DFT results

According to r2SCAN+U, KMg4Mn6O15 (Im-3m) has a formation energy from the elements of -2.3 eV atom⁻¹.
According to r2SCAN meta-GGA, Ga2Al3O8 (C2/m, No. 12) has a formation energy from the elements of -2.6 eV atom⁻¹.
According to r2SCAN meta-GGA, Mg2Ti2Rh3 (R-3m, No. 166) has a formation energy from the elements of -0.6 eV atom⁻¹.
At the r2SCAN meta-GGA level, V3W3Si2 (R32, No. 155) shows a formation energy from the elements of -0.4 eV atom⁻¹.
At the r2SCAN+U level, Li4CrW3O12 (P1, No. 1) shows a formation energy from the elements of -2.3 eV atom⁻¹.
According to r2SCAN meta-GGA, Ho3Os4Ge13 (Pm-3n, No. 223) has a formation energy from the elements of -0.3 eV atom⁻¹.
At the r2SCAN+rVV10 level, K2HgSnTe4 (I-42m) shows a formation energy from the elements of -0.7 eV atom⁻¹.
According to r2SCAN+rVV10, Hg2AsCl (Pmma, No. 51) has a formation energy from the elements of -0.4 eV atom⁻¹.
At the r2SCAN meta-GGA level, BaAuSnGe2 (I4mm, No. 107) shows a formation energy from the elements of -0.5 eV atom⁻¹.
According to r2SCAN+rVV10, CsMnScSe3 (Cmcm, No. 63) has a formation energy from the elements of -1.6 eV atom⁻¹.
According to r2SCAN meta-GGA, Co3Ni2Pd (C2/m) has a formation energy from the elements of 0.0 eV atom⁻¹.
According to r2SCAN meta-GGA, Sc3CoNi2 (Cmmm, No. 65) has a formation energy from the elements of -0.4 eV atom⁻¹.